DFT results

When the reaction MoO2Cl2 → MoO2Cl* + Cl* at a full inhibitor layer of butyltrihydroxysilane (bound by Si(nBu)(OH)3 → SiC4H11O3* + ½ H2; 5.2 per nm²) on bare Mo(110) (1.54 nm² cell) is calculated with optB88-vdW//r2SCAN+rVV10 (remark: not checked against measurements; the inhibitors move aside, over an unknown barrier; the reference layer relaxed to a lower form; the top may be a constrained point on the way into the layer), the transition-state energy (relative to the separated reactants) is 1.36 eV. We ran rev-vdW-DF2//r2SCAN+rVV10 on the reaction [C6H5O]* + MoCl5 → Cl* + [C6H5O]MoCl4 at a full inhibitor layer of phenol (bound by phenol → C6H5O* + H*; 1.7 per nm²), less one molecule per cell, on amorphous Si3N4 film surface with NH2 and NH site densities of 4.3 and 4.3 nm⁻², respectively (surface cell area 1.16 nm²) (remark: not checked against measurements; from a constrained structure, not a true saddle; its edge-sharing tetrahedra may be unusually reactive; one patch of a glass that a learned potential made; the slab has a lower form) and found that its transition-state energy (relative to the separated reactants) is 0.80 eV. When the reaction HfCp2Cl2 → C10H9Cl2Hf* + H* (by C-H scission; HfCp2Cl2 = dichlorobis(cyclopentadienyl)hafnium) at a full inhibitor layer of aniline (bound by aniline → C6H6N* + ½ H2; 2.7 per nm²), less one molecule per cell, on bare W(110) (1.48 nm² cell) is calculated with rev-vdW-DF2//r2SCAN+rVV10 (remark: not checked against measurements), the transition-state energy (relative to the separated reactants) is -0.57 eV, the activation barrier (from the adsorbed state) is 0.66 eV, the shift of the transition-state energy by the inhibitor (inhibited less uninhibited surface, each at its best site) is 1.30 eV and the reaction energy (from the separated reactants to the adsorbed products) is -1.40 eV. We ran optB88-vdW//r2SCAN+rVV10 on the reaction Hf(NMe2)4 → Hf(NMe2)3* + NMe2* (Hf(NMe2)4 = tetrakis(dimethylamido)hafnium) at a full inhibitor layer of aniline (bound by aniline → C6H6N* + H*; 2.7 per nm²) on bare NiSi(010), in the setting Pnma, whose b is the shortest axis (1.13 nm² cell) (remark: not checked against measurements; from a constrained structure, not a true saddle; the slab has a lower form) and found that its transition-state energy (relative to the separated reactants) is 1.46 eV, its activation barrier (from the adsorbed state) is 2.77 eV and its shift of the transition-state energy by the inhibitor (inhibited less uninhibited surface, each at its best site) is 3.45 eV.